transition-state theory with Eckart tunneling on PBE0-D3(BJ)//ωB97X-D3(BJ) predicts that the gas-phase protolysis Pt(CH3)3Cp + CH3OH → Pt(CH3O)(CH3)2Cp + CH4 (remark: the same calculation in ωB97M-V missed its lab check on rates) has a base-10 logarithm of the limiting high-pressure rate constant k∞ in cm³ molecule⁻¹ s⁻¹ at 100 °C of -38.5, a base-10 logarithm of the limiting high-pressure rate constant k∞ in cm³ molecule⁻¹ s⁻¹ at 200 °C of -33.6, a base-10 logarithm of the limiting high-pressure rate constant k∞ in cm³ molecule⁻¹ s⁻¹ at 300 °C of -30.3 and a base-10 logarithm of the limiting high-pressure rate constant k∞ in cm³ molecule⁻¹ s⁻¹ at 400 °C of -28.0. rev-vdW-DF2//r2SCAN+rVV10 gives tricarbonyl(trimethylenemethane)ruthenium adsorbed on a full inhibitor layer of trimethoxy(propyl)silane (bound by Si(nPr)(OMe)3 + H* → SiC5H13O2* + CH4O; 2.5 per nm²) on amorphous HfO2 with 6.7 OH per nm² (1.19 nm² cell) (remark: not checked against measurements; one patch of a glass that a learned potential made) an adsorption energy for molecular (undissociated) adsorption, negative if favorable of -0.43 eV. r2SCAN+rVV10 gives the band of the symmetric N-C stretch of CH3 bonded to N (mixed with the rock of CH3 bonded to N; 2 modes per cell) at the reacting site before the step O-Hf(C5H5)(NMe2)2* → O-HfH(C5H5)(NMe2)* + MeN=CH2 (earlier: HfCp(NMe2)3 binds at O-H and loses NMe2 as HNMe2) on Q³ α-cristobalite SiO2(101) surface (4.9 SiOH nm⁻²) (1.6 nm² supercell) (remark: such values missed their lab check in r2SCAN+rVV10) a harmonic freq. (intensity-weighted avg.) of 947 cm-1 and a harmonic freq. (deuterated, H → D) of 833 cm-1. DFT-HSE06 gives a defect pair of P incorporated on the N sublattice and a N-site vacancy (PN–VN) in GaN (minimum-energy configuration at every charge state) (remark: its two charges lie on unlike sites or axes; not checked against measurements) an ε(+1/0) − E_VBM at ΔV/V = -1.5% (hydrostatic) of 2.743 eV, an ε(+1/0) − E_VBM at ΔV/V = +1.5% (hydrostatic) of 2.790 eV, a defect level E(+1/0) − Ev, (001) biaxial strain of -2% of 2.664 eV, a defect level E(+1/0) − Ev, (001) biaxial strain of +2% of 2.686 eV, a defect level E(+1/0) − Ev in the most stable orientation, uniaxially stressed along [100] to -1% strain of 2.695 eV and a defect level E(+1/0) − Ev in the most stable orientation, uniaxially stressed along [100] to +1% strain of 2.746 eV.